First-principles data

At the PBEsol ΔSCF on r²SCAN+rVV10 geometries level, a Zr atom (in C6H17N3Zr; bonded to 3 N, and to 2 O of the surface) of the adsorbed product of the step O-Zr(NMe2)3* + H → O-Zr(NMe2)2(NMeCH2)* + H2 (earlier: Zr(NMe2)4 binds at O-H and loses NMe2 as HNMe2) on α-cristobalite SiO2(101) slab with single (Q3) silanols at a coverage of 4.9 nm⁻² (coverage 0.61 × 10¹⁴ cm⁻²) (remark: not checked against measurements; the product may have lower forms; less sure for a transition metal in a compound) shows a Zr 3d5/2 XPS binding-energy shift relative to Zr bonded to 4 N in gas-phase tetrakis(dimethylamino)zirconium of 0.54 eV.

At the r²SCAN on HSE06 geometries level, a Re(i) center in Si (charge 0, spin 1/2, about D2 symmetry, nucleus: Si with 4 Si at 2.35 to 2.36 Å, 4.5 Å from the atom with the most spin, mean of 4 alike, the lower in axial coupling's size of 2 such) (remark: the isotropic part lacks core polarization) shows a Fermi-contact hyperfine coupling a for silicon-29 of -9.30 MHz and a ²⁹Si dipolar hyperfine coupling T (A∥ = a_iso + 2T) of -0.49 MHz.